Calculations on an isolated system of one neutral magnesium atom and one neutral antimony atom (lowest electronic state found, spin-unrestricted) with scalar-relativistic MP2 (remark: unlike r2SCAN's) yield a difference between the numbers of majority- and minority-spin electrons at 0.3 Å of 1. With scalar-relativistic r2SCAN, we obtain for an isolated system of one neutral arsenic atom and one neutral tantalum atom (lowest electronic state found, spin-unrestricted) a difference between the numbers of majority- and minority-spin electrons at 0.35 Å of 0.00, a difference between the numbers of majority- and minority-spin electrons at 0.4 Å of 0.00, a difference between the numbers of majority- and minority-spin electrons at 0.45 Å of 0.00, a difference between the numbers of majority- and minority-spin electrons at 0.5 Å of 0.00, a difference between the numbers of majority- and minority-spin electrons at 0.6 Å of 0.00 and a difference between the numbers of majority- and minority-spin electrons at 0.7 Å of 0.00.